First-principles data

LaAlSc2O6 (P-3m1)
functional: DFT (PBEsol)
E$_{form}$: -3.16 eV atom⁻¹